First-principles data

Within ωB97M-V with measured sublimation enthalpies, the reaction RhCl(PF3)2(g) + 1/2 H2O(g) → Rh(s) + 2 PF3(g) + 1/4 O2(g) + HCl(g) (remark: this method missed its lab check) is found to have a ΔH_298K for the reaction of 0.59 eV.